DFT results

r2SCAN run on Ta3Au(001) surface in P4/nmm, slab: large finished: energy of hydrogen adsorption with the regularized-restored SCAN (r²SCAN) functional = -0.08 eV, r²SCAN adsorption energy of CH3 = 0.83 eV, r2SCAN adsorption energy of H relative to that of CH3 = -0.91 eV
r2SCAN run on CdScTeS in I4/mmm finished: net magnetization = 0.0 Bohr magnetons per atom